First-principles data

- interstitial B inside the layer in free-standing monolayer 2H-WSe2: rev-vdW-DF2 (remark: the same atoms are lower as another defect; not checked against measurements) ΔHf for q = 0 with α-B as the reservoir 2.91 eV
- Au_S in free-standing monolayer 2H-MoS2: r2SCAN+rVV10 (remark: a lower bound, as the guest's own compounds aren't counted; not checked against measurements) formation energy of the neutral defect under Mo-rich conditions, with μ_Au referenced to fcc Au 2.16 eV, formation energy of the neutral defect under S-rich conditions, with μ_Au referenced to fcc Au 3.55 eV
- Ti_W in free-standing monolayer 2H-WS2: rev-vdW-DF2 (remark: not checked against measurements) uncharged-defect formation energy (μ_Ti from hcp Ti, μ_W from bcc W) -0.30 eV